Calculated properties

Task: estimate the DFT (PBEsol) result for Nb2Si (I4/mcm).
Answer: computed energy gap 0.00 eV